Calculated properties

Compound, Space group, Functional, "Computed DD-RSH-CAM direct–fundamental gap difference E_g,dir − E_g [eV]"
AlZn2O2N, #36, DD-RSH-CAM with spin-orbit coupling, 0.00